Computed values

crystal, space group, system, theory, median phonon MFP for thermal transport [nm], median v_g of heat-carrying phonons [km s⁻¹], thermal-conductivity-weighted median phonon lifetime [ps]
orthorhombic ZnP2 (zinc diphosphide), Pna21, calculated at 600 K, r2SCAN, 190, 3.2, 45
cubic TaPtAl, F-43m, calculated at 600 K, r2SCAN, 76, 2.3, 32
monoclinic ZrS2 (zirconium disulphide), P21/m, calculated at 300 K, r2SCAN, 45, 2.9, 14
Ba2LaSbO6, R-3, at 300 K, r2SCAN, 1.6, 1.8, 0.92
rhombohedral Ag2ZrTeO6, R-3, calculated at 600 K, r2SCAN, 3.1, 2.7, 1.3
monoclinic CdZn2S3, Cc, calculated at 600 K, r2SCAN, 98, 2.5, 36
orthorhombic Mn2SiSe4, Pnma, calculated at 300 K, r2SCAN, 23, 2.1, 9.3
cubic Zr3Zn3N, Fd-3m, calculated at 600 K, r2SCAN, 16, 2.9, 5.5
triclinic NbO2 (niobium(IV) oxide), P-1, calculated at 300 K, r2SCAN, 32, 3.3, 8.1
monoclinic Cu2MnSnTe3S, Cm, calculated at 300 K, r2SCAN+rVV10, 93, 1.8, 47
Ho2Sn2O7, Fd-3m, at 300 K, r2SCAN, 57, 3.4, 11
rhombohedral K2Sm2IrO7, R-3c, calculated at 600 K, r2SCAN, 14, 2.3, 5.4
rocksalt gallium mononitride, Fm-3m, calculated at 300 K, r2SCAN, 22, 5.1, 4.3
triclinic Ba2Cu7(AsO4)6, P-1, calculated at 600 K, r2SCAN, 13, 2.5, 5.2
NiC2O4, P21/c, at 300 K, r2SCAN+U, 23, 3.6, 6.0
monoclinic SrLaZnRuO6, Pc, calculated at 300 K, r2SCAN, 33, 2.9, 9.7
monoclinic InSbS, Cm, calculated at 600 K, r2SCAN+rVV10, 31, 1.8, 16
orthorhombic BaYCuS3, Cmcm, calculated at 300 K, r2SCAN, 16, 2.2, 8.8
triple perovskite barium nickel niobate, -, calculated at 300 K, r2SCAN+U, 33, 2.9, 11
GdBiO4, P21/c, at 300 K, r2SCAN, 25, 2.4, 9.4
Sr3CuPtO6, C2/c, at 600 K, r2SCAN, 14, 2.7, 4.6
BiO2, C2/c, at 300 K, r2SCAN, 20, 2.0, 11
monoclinic Na4PbGe2S6, C2, calculated at 300 K, r2SCAN, 15, 2.0, 6.8
tetragonal NaMgAs, P4/nmm, calculated at 300 K, r2SCAN, 7.9, 2.5, 3.2